According to optB88-vdW, In2Ga2P3Sb (Cm) has a density of states within about 0.4 eV of the Fermi level of 0.037 states/eV per atom.

According to DFT (LDA), Mn substituting for In in zinc-blende InAs (F-43m) (25% Mn) has a net spin moment of the cell of 4 μB and a largest spin moment on one atom of 3.339 μB.

At the MACE-MPA-0 (machine-learned potential) level, a neutral In interstitial (In(i)) in In3Co2 (P-3m1) (30-atom cell, In-rich) shows a formation energy of 1.76 eV.

At the DFT-PBEsol level, the neutral Nb vacancy (V(Nb)) in Sn2PtFeNb2 (I-42d) (24-atom cell, from the pure elements) (remark: doubtful) shows a formation energy of 3.39 eV.

According to MS0, the (10-10) facet of Pd6Ge2Sb (P-62m) (18.5 Å film) (remark: doubtful: it includes the strain energy of another functional's geometry) has a surface energy of 1.38 J/m2.

At the DFT-PBEsol level, a substitutional Sn impurity at the Ag site (Sn(Ag)) in orthorhombic AgCNS (Pnnm) (1 in 8) shows a substitution energy of 1.14 eV.

According to DFT-HSE06, SnCd7S2Se6 (P1) has a calculated gap between filled and empty levels of 0.000 eV.

At the DFT (LDA) level, the (110) facet of Ga2CuPd3 (P4/mmm) (6.6 Å film) shows a calculated band gap of 0.00 eV.

According to DFT-HSE06, a substitutional vanadium impurity at the Si site in Ni2ZrSi2 (I4/mmm) (1 in 10) has a substitution energy of 3.06 eV.

At the SCAN+rVV10 level, neutral antisite Mn on the Se sublattice (Mn(Se)) in NiMnSe2O8 (P-3m1) (36-atom cell, from the pure elements) (remark: not the ground state; doubtful: it includes the strain energy of another functional's geometry) shows a formation energy of -2.29 eV.

At the DFT-PBEsol level, the (110) facet of Co3Ir2 (I4/mmm) (7.5 Å film) shows a magnetic moment of 1.00 μB/atom.

At the rev-vdW-DF2 level, Bi substituting for Al in TiSi2-type RuAl2 (1 in 16) (remark: doubtful: it includes the strain energy of another functional's geometry) shows a substitution energy of 3.97 eV.